Simulation summary

r²SCAN gives Al3CuSc3Si2 [No. 189] (face: (1 0 0), rich: Al) a γ_(100) (most stable termination, Al-rich limit) of 1.15 J/m^2 and a work function of the most stable (100) termination in the Al-rich limit of 4.39 eV.